Task: estimate the ωB97X-D3(BJ) result for gaseous Te(SH)⁺ (triplet, cation of: (sulfanyl)tellurium) (remark: a ground state's spin is unsure).
Answer: d(Te–S) 2.290 Å

Task: estimate the ωB97X-D3(BJ) result for gaseous Te(SH)2⁺ (doublet, cation of: bis(sulfanyl)tellurium).
Answer: distance between the central Te atom and a coordinating S atom 2.316 Å and θ_S-Te-S 93 °

Q: What does ωB97X-D3(BJ) give for gaseous Te(SH) (name: (sulfanyl)tellurium)?
A: The d(Te–S) is 2.323 Å.